Within HSE06 on r2SCAN geometries, an O atom (bonded to 2 In and 1 Ga at 1.91 to 2.16 Å) in amorphous mixed oxide of indium, gallium and zinc in the atomic proportions 1:4:1 (defect-free, melt-quenched sample 4) (remark: such values missed their lab check; a learned potential made the glass) is found to have a ¹⁷O quadrupole coupling C_Q (eQV_zz/h) of 3.81 MHz.
Within r2SCAN molecular dynamics, the recoil ejection of Mo from the surface of initially bare Mo(110), then modified (added N: 3.6 per nm²) (kick along the outward normal to the Mo atom, which has 10 Mo-Mo and 1 Mo-N bonds to the surface and lies 1.08 Å below the highest atom, 0.84 nm² cell at 0 K, one trajectory after a recoil of 11.49 eV) is found to have a kinetic energy of the molybdenum atom's motion normal to the surface at 100.73 fs into the trajectory of 2.16 eV, a kinetic energy of the molybdenum atom's motion normal to the surface at 131.6 fs into the trajectory of 1.00 eV, a kinetic energy of the molybdenum atom's motion normal to the surface at 170.08 fs into the trajectory of 0.53 eV and a kinetic energy of the molybdenum atom's motion normal to the surface at 226.22 fs into the trajectory of 0.35 eV.
Within r2SCAN+rVV10, the band of the C-C stretch of CH bonded to two C, Pt and Ru (mixed with the bend of CH bonded to two C, Pt and Ru; the lower in wavenumber of 2 such; 2 modes per cell) at the reacting site after the step Pt(MeCp)Me3 → C9H15Pt* + H* (Pt(MeCp)Me3 dissociates at a C-H bond of the ring's methyl) on pristine Ru(0001) slab (supercell cross-section 1.0 nm²) (remark: such values missed their lab check in r2SCAN+rVV10; the product may have lower forms) is found to have an ω_harm (intensity-weighted mean) of 955 cm^-1.
Within RPBE//r2SCAN+rVV10, a neutral Bi atom on Ge's site in H-covered Ge(001)-2×1 (1.28 nm² cell) (remark: r2SCAN+rVV10 missed its lab check; a structure isn't fully relaxed) is found to have a segregation energy from the ninth to the second atomic layer, negative if favourable of -0.21 eV.